* Ta2C (P-31m): AM05 average DOS within approximately ±0.4 eV of the Fermi level 0.385 states/eV per atom
* Zn$_{3}$Cu$_{2}$Mg (No. 65): OFR2 average DOS within approximately ±0.4 eV of the Fermi level 0.287 states/eV per atom
* GaAlY$_{6}$N$_{2}$ (No. 225): vdW-DF3-opt2 average DOS within approximately ±0.4 eV of the Fermi level 0.381 states/eV per atom, frequency of the highest optical mode at Γ in the computed cell 441.5 1/cm, E$_{mix}$ (ref. Y$_{3}$GaN and Y$_{3}$AlN, both Pm$\bar{3}$m) 0.413 meV atom⁻¹
* GeTe (No. 156): LDA average DOS within approximately ±0.4 eV of the Fermi level 0.145 states/eV per atom
* Sn$_{2}$AuSb (No. 12): HSE average DOS within approximately ±0.4 eV of the Fermi level 0.379 states/eV per atom
* In$_{2}$Ni$_{9}$Sb (No. 164): HSEsol average DOS within approximately ±0.4 eV of the Fermi level 0.226 states/eV per atom, near-E$_{F}$ spin polarization 17.21 %, maximum site-projected spin moment 0.653 μ_B
* IrRu$_{2}$MnV$_{2}$ (No. 139): r²SCAN (remark: not the ground state) average DOS within approximately ±0.4 eV of the Fermi level 0.776 states/eV per atom, near-E$_{F}$ spin polarization 41.82 %, frequency of the highest optical mode at Γ in the computed cell 275.1 1/cm, maximum site-projected spin moment 3.965 μ_B
* AlGa$_{5}$N$_{4}$P$_{2}$ (No. 156): SCAN average DOS within approximately ±0.4 eV of the Fermi level 0.048 states/eV per atom
* Hf4TaW3Si4 (I-42m), -2.25% biaxial strain in the (001) plane: HSE (remark: doubtful) average DOS within approximately ±0.4 eV of the Fermi level 0.354 states/eV per atom
* Fe8Co2GaSn (I4/mmm): TM average DOS within approximately ±0.4 eV of the Fermi level 0.761 states/eV per atom, near-E$_{F}$ spin polarization -46.21 %, maximum site-projected spin moment 2.702 μ_B
* Ga$_{5}$AlN$_{3}$P$_{3}$ (No. 8): r²SCAN+D3(BJ) average DOS within approximately ±0.4 eV of the Fermi level 0.064 states/eV per atom, frequency of the highest optical mode at Γ in the computed cell 697.6 1/cm, E$_{mix}$ (ref. Al$_{2}$NP and Ga$_{2}$NP, both R3m) 18.63 meV atom⁻¹
* Ag$_{5}$Pd (No. 10): WC average DOS within approximately ±0.4 eV of the Fermi level 0.277 states/eV per atom
* RuMo$_{2}$Nb$_{3}$ (No. 123): LDA average DOS within approximately ±0.4 eV of the Fermi level 0.662 states/eV per atom
* Ba$_{8}$Sb$_{3}$As (No. 38): GGA-PBEsol average DOS within approximately ±0.4 eV of the Fermi level 0.723 states/eV per atom, frequency of the highest optical mode at Γ in the computed cell 116.3 1/cm, E$_{mix}$ (ref. Ba$_{2}$As and Ba$_{2}$Sb, both I4/mmm) 7.139 meV atom⁻¹
* TaSrP$_{2}$O$_{8}$ (No. 12), +2% biaxial strain in the (001) plane, other dimensions held: GGA-PBEsol average DOS within approximately ±0.4 eV of the Fermi level 0.410 states/eV per atom, strain energy per atom 5.744 meV atom⁻¹, ⟨σ$_{∥}$⟩ (tension positive) 3.291 GPa
* PbSnNi$_{6}$ (No. 65): r²SCAN average DOS within approximately ±0.4 eV of the Fermi level 0.927 states/eV per atom, frequency of the highest optical mode at Γ in the computed cell 256.6 1/cm, E$_{mix}$ (ref. Ni$_{3}$Sn and Ni$_{3}$Pb, both I4/mmm) 2.642 meV atom⁻¹
* Y$_{8}$Si$_{5}$C (No. 82), +2.4% biaxial strain in the (001) plane, other dimensions held: GGA-PBEsol average DOS within approximately ±0.4 eV of the Fermi level 0.426 states/eV per atom, strain energy per atom 15.09 meV atom⁻¹, ⟨σ$_{∥}$⟩ (tension positive) 4.233 GPa
* CoV$_{2}$ (No. 140): TPSS average DOS within approximately ±0.4 eV of the Fermi level 1.171 states/eV per atom
* HfTa2Pt2S10 (C2/m): LDA average DOS within approximately ±0.4 eV of the Fermi level 0.301 states/eV per atom
* AgPt$_{2}$Pd$_{2}$La (No. 44): LDA average DOS within approximately ±0.4 eV of the Fermi level 0.646 states/eV per atom
* Al$_{4}$Ga$_{2}$N$_{5}$As (No. 8): LAK average DOS within approximately ±0.4 eV of the Fermi level 0.025 states/eV per atom
* AuAgSn4 (P4/mmm): r²SCAN average DOS within approximately ±0.4 eV of the Fermi level 0.441 states/eV per atom, frequency of the highest optical mode at Γ in the computed cell 135.9 1/cm
* GaBa$_{3}$O$_{5}$ (No. 140): GGA-PBEsol average DOS within approximately ±0.4 eV of the Fermi level 1.027 states/eV per atom, Voigt–Reuss–Hill shear modulus 33.37 GPa, Young's modulus E in the Hill approximation 87.36 GPa, elastic stiffness coefficient c$_{11}$ 111.8 GPa, elastic stiffness coefficient c$_{12}$ 49.10 GPa, elastic stiffness coefficient c$_{13}$ 59.09 GPa
* Ga$_{3}$AlPt$_{4}$Ge$_{4}$ (No. 215), -1% uniaxial strain along [001]: GGA-PBEsol average DOS within approximately ±0.4 eV of the Fermi level 0.311 states/eV per atom, strain energy per atom 0.339 meV atom⁻¹, uniaxial stress (+ tensile, − compressive) -0.593 GPa